Simulation summary

Task: estimate the HSE06 ΔSCF on r²SCAN geometries result for the La–C complex (La_Hf–C_O) in HfZrO4 (#7) (polar orthorhombic phase, Hf and Zr in alternate (001) planes, charge +1, on the O site with 2 Hf at 2.12 to 2.24 Å and 2 Zr at 2.15 to 2.26 Å, atom: O with 1 C at 1.50 Å, 2 Zr at 2.18 to 2.32 Å and 2 Hf at 2.30 to 2.76 Å, 1.5 Å from the defect) (remark: such values missed their lab check).
Answer: O 1s core-level shift relative to the same site in the perfect crystal 1.67 eV and O 1s binding energy minus its site-averaged value in the defect-free lattice 1.92 eV

Q: What does LAK ΔSCF on r²SCAN geometries give for an O atom (neighbours In at 2.18 Å (which has 5 O), In at 2.26 Å (6 O), In at 2.28 Å (6 O), In at 2.32 Å (5 O); 2.53 Å from the defect) at an O vacancy (charge +2; the missing O was bonded to 4 In; nearest metals In at 2.3 Å, In at 2.4 Å, In at 2.6 Å, In at 2.7 Å and Ga at 3.3 Å) in amorphous In-Ga-Zn oxide (In:Ga:Zn = 3:2:1) (remark: not checked against measurements; a learned potential made the glass; the structure isn't a minimum in HSE06; without the cell's charged background, about 0.2 eV higher per unit of positive charge)?
A: The oxygen 1s core-level binding energy minus its mean value in the film without defects is -0.24 eV.

Q: What does HSE06 ΔSCF on r²SCAN geometries give for an O atom (neighbours Ga at 1.90 Å (which has 4 O), Ga at 1.93 Å (4 O), Ga at 1.97 Å (4 O); 1.5 Å from the defect) at an O vacancy (charge +2; the missing O was bonded to 3 Ga; nearest metals Ga at 1.4 Å, Ga at 2.2 Å, Ga at 2.4 Å, Ga at 3.4 Å and Ga at 3.5 Å) in amorphous InGaO_x (In/Ga = 1/5) (remark: not checked against measurements; a learned potential made the glass; the structure isn't a minimum in HSE06; includes a lasting rearrangement of the glass; without the cell's charged background, about 0.2 eV higher per unit of positive charge)?
A: The oxygen 1s core-level binding energy minus its mean value in the film without defects is 0.82 eV.

Task: estimate the PBEsol ΔSCF on r²SCAN+rVV10 geometries result for an O atom (in ClCrO2; bonded to Cr; accepting an H bond from O; one of 2 alike) of the adsorbed product of the step O-H* + CrO2Cl2 → O-CrO2Cl* + HCl on α-cristobalite SiO2(101) surface with 4.9 single silanol groups per nm² (coverage 0.61 per nm²) (remark: not checked against measurements; the product may have lower forms; less sure, as electrons probably drifted into a level that the hole pulls down).
Answer: E_B(O 1s) − E_B(O 1s, O bonded to Cr in CrO2Cl2 gas) -0.94 eV

Q: What does r²SCAN ΔSCF give for the Ta–Si complex (Ta_Zr–Si_Zr) in monoclinic ZrO2 (#14) (charge -1, atom: O with 1 Ta at 2.05 Å and 2 Zr at 2.13 to 2.20 Å, 2.0 Å from the defect) (remark: such values missed their lab check)?
A: The O 1s core-level shift relative to the same site in the perfect crystal is -0.66 eV, the O 1s binding energy minus its site-averaged value in the defect-free lattice is -0.43 eV, the O 1s BE shift due to initial-state effects, relative to the same lattice site in the pristine bulk is -0.42 eV and the final-state contribution to the O 1s core-level shift relative to the same site in the perfect crystal is -0.24 eV.

Task: estimate the PBEsol ΔSCF on HSE06 geometries result for an O atom (bonded to 2 Si at 1.71 to 1.76 Å and 1 Zr at 2.16 Å; 1.5 Å from the defect's centre; 0.7 Å into the amorphous SiO2 from the interface) at an O vacancy (charge +2; 0.3 Å into the amorphous Hf0.5Zr0.5O2 from the interface) in a stack of non-crystalline Hf0.5Zr0.5O2 layer over a non-crystalline SiO2 underlayer (remark: atoms' shifts narrowly missed their lab check; one small model of the interface; includes a wider rearrangement of the stack; atoms move off their sites; includes this model's interface dipole).
Answer: ΔE_B(O 1s) referenced to the average line position inside the a-Hf0.5Zr0.5O2 layer without the defect 3.44 eV, initial-state contribution to the O 1s core-level shift relative to the mean line position inside defect-free amorphous Hf0.5Zr0.5O2 2.29 eV and final-state term in ΔE_B(O 1s), taking the interior mean of the defect-free amorphous Hf0.5Zr0.5O2 as zero 1.15 eV

Task: estimate the HSE06 ΔSCF on r²SCAN geometries result for the Y–Sr complex (Y_La–Sr_La) in hexagonal La2O3 (charge -1, atom: O with 1 Y at 2.22 Å, 2 La at 2.33 to 2.42 Å and 1 Sr at 2.45 Å, 2.2 Å from the defect) (remark: such values missed their lab check).
Answer: O 1s core-level shift relative to the same site in the perfect crystal -0.29 eV and O 1s binding energy minus its site-averaged value in the defect-free lattice -0.16 eV

Task: estimate the PBEsol ΔSCF on r²SCAN+rVV10 geometries result for an O atom (in Cl2OV; bonded to V; accepting an H bond from O) of the adsorbed product of the step O-H* + VOCl3 → O-VOCl2* + HCl on hydroxylated α-Al2O3(0001), with 15.3 bridging OH per nm² (coverage 0.73 per nm²) (remark: not checked against measurements; the product may have lower forms; less sure, as electrons probably drifted into a level that the hole pulls down).
Answer: E_B(O 1s) − E_B(O 1s, O bonded to V in VOCl3 gas) -3.52 eV

Task: estimate the r²SCAN ΔSCF on HSE06 geometries result for an O atom (bonded to 2 Si at 1.61 to 1.65 Å with an angle of 148°; 1.9 Å from the defect's centre; 0.3 Å into the amorphous SiO2 from the interface) at a regular Si-Si bond with added H and OH (charge 0; 1.0 Å into the Si from the interface) in a stack of nitrided SiO2 on (001) silicon (remark: atoms' shifts narrowly missed their lab check; one small model of the interface).
Answer: ΔE_B(O 1s) referenced to the average line position inside the a-SiO2 layer without the defect -0.64 eV

Q: What does PBEsol ΔSCF on r²SCAN geometries give for a vacancy of O next to interstitial H in MgO (Fm-3m) (charge +1, atom: O with 6 Mg at 2.08 to 2.14 Å, 2.9 Å from the defect) (remark: such values missed their lab check; the H fills the vacancy)?
A: The O 1s BE shift vs. pristine crystal is 0.44 eV.

Q: What does PBEsol ΔSCF on HSE06 geometries give for an O atom (bonded to 1 H at 0.97 Å and 2 Si at 1.71 to 1.76 Å; bonded to the added H; 2.3 Å into the amorphous SiO2 from the interface) at interstitial H (charge +1; 3.3 Å into the amorphous SiO2 from the interface) in a stack of amorphous Al2O3 on amorphous SiO2 (remark: atoms' shifts narrowly missed their lab check; one small model of the interface)?
A: The O 1s core-level shift relative to the same atom in the defect-free structure is 4.24 eV, the initial-state part of the defect-induced O 1s BE shift (same atom, with vs. without the defect) is 3.90 eV and the final-state (screening) contribution to the O 1s binding energy shift relative to the same atom in the defect-free structure is 0.34 eV.

Q: What does HSE06 ΔSCF give for an O atom (bonded to 3 Al at 1.73 to 1.90 Å; 4.3 Å from the defect's centre; 2.1 Å into the amorphous Al2O3 from the interface) at an O vacancy with 2 N in place of 2 O beside it (charge 0; 0.6 Å into the amorphous InGaZnO4 from the interface) in a stack of amorphous Al2O3 on amorphous InGaZnO4 (remark: atoms' shifts narrowly missed their lab check; one small model of the interface; includes a wider rearrangement of the stack)?
A: The ΔE_B(O 1s) referenced to the average line position inside the a-Al2O3 layer without the defect is -0.67 eV.

Task: estimate the r²SCAN ΔSCF on HSE06 geometries result for an O atom (bonded to 1 H at 1.02 Å and 3 In at 2.17 to 2.26 Å; bonded to the added H; 3.4 Å into the amorphous In2O3 from the interface) at an O vacancy with added 2 H (charge +4; 5.2 Å into the amorphous In2O3 from the interface) in a stack of non-crystalline HfO2 layer over a non-crystalline In2O3 underlayer (remark: atoms' shifts narrowly missed their lab check; one small model of the interface; includes a wider rearrangement of the stack; an unsure alignment; the passivant doesn't stay bonded at the defect).
Answer: O 1s core-level shift relative to the same atom in the defect-free structure 2.08 eV

Q: What does PBEsol ΔSCF on HSE06 geometries give for an O atom (bonded to 3 Si at 1.79 to 1.84 Å; 3.9 Å from the defect's centre; 4.8 Å into the amorphous SiO2 from the other interface) at an O vacancy (charge +2; 6.2 Å into the amorphous SiO2 from the interface) in a stack of m-HfO2(001) on a-SiO2 (remark: atoms' shifts narrowly missed their lab check; one small model of the interface; includes a wider rearrangement of the stack; not converged with the cell's size)?
A: The O 1s core-level shift relative to the same atom in the defect-free structure is 2.32 eV, the initial-state part of the defect-induced O 1s BE shift (same atom, with vs. without the defect) is 2.70 eV and the final-state (screening) contribution to the O 1s binding energy shift relative to the same atom in the defect-free structure is -0.38 eV.

Task: estimate the LAK ΔSCF on r²SCAN geometries result for an O atom (of a hydroxyl; neighbours Ga at 1.93 Å (which has 5 O), In at 2.25 Å (6 O); H at 0.971 Å; 0.97 Å from the defect) at interstitial H (charge +1; as a hydroxyl; nearest metals Ga at 2.3 Å, Ga at 2.6 Å, In at 2.7 Å, Zn at 3.2 Å and In at 3.2 Å) in a-In–Ga–Zn–O with cation ratio In:Ga:Zn = 4:1:1 (remark: a learned potential made the glass; without the cell's charged background, about 0.2 eV higher per unit of positive charge).
Answer: oxygen 1s core-level binding energy minus its mean value in the film without defects 1.61 eV

Q: What does r²SCAN ΔSCF on r²SCAN+rVV10 geometries give for an O atom (in C12H9Co2O6; bonded to C; O-C 1.14 Å; one of 2 alike) of reacted dicobalt hexacarbonyl tert-butylacetylene (split into C12H9Co2O6 (on Pt) and H (on Pt)) on bare Pt(111) (coverage 0.94 per nm²) (remark: not checked against measurements; other products may be lower; a charge-transfer final state, so the main line may lie higher)?
A: The ΔE_B(O 1s) + Φ(adsorbate-free surface), relative to gaseous Co2(CO)6(HC≡CtBu), O bonded to C is -1.22 eV and the final-state (screening) part of the O 1s shift (relative to O bonded to C in gaseous CCTBA, after adding the adsorbate-free surface's work function) is -1.94 eV.